Simulation summary

Compound, Symmetry, Case, Functional, Result
CuAu-ordered Ga2AsSb, -, "ordering with Pm symmetry, 67% of pairs unlike", GGA-PBE, relative energy E_rel (reference: R3m ordering) -3.263 meV/atom
Mg2SnSiN4, Ama2, -, MACE-MPA-0 (machine-learned potential), bulk modulus 143 GPa